formula  symmetry  system  functional  remark  E_form [eV]
Al6CoCu2Ni3  Amm2  neutral Cu vacancy defect (14-fold site), 24-atom cell, from the pure elements  PBEsol  -  0.5
Au5Ag2Cu  C2/m  neutral Cu interstitial, 32-atom cell, from the pure elements  AM05  doubtful: it includes the strain energy of another functional's geometry  1.4
Cd5Hg2Se7  P1  neutral Hg self-interstitial, 28-atom cell, from the pure elements  LDA  doubtful: it includes the strain energy of another functional's geometry  1.4
AlBN2  P-4m2  neutral B vacancy, 32-atom cell, from the pure elements  LDA  doubtful: it includes the strain energy of another functional's geometry  6.7
GeI2Sr4Te  P2/m  neutral antisite Te on the Sr sublattice (next to 2 Ge, 3 I and 1 Te), 32-atom cell, from the pure elements  PET-OMat-S (machine-learned potential)  -  0.5
AgBaGa3  I4mm  neutral Ba vacancy defect, 25-atom cell, from the pure elements  SCAN+rVV10  doubtful: it includes the strain energy of another functional's geometry  3.9
Ba2PtSi  R3m  neutral antisite Pt on the Si sublattice, 28-atom cell, from the pure elements  r2SCAN  -  -0.1
Al5LaRh  P4/mmm  neutral La vacancy defect, 28-atom cell, from the pure elements  r2SCAN+SOC  doubtful: it includes the strain energy of another functional's geometry  3.3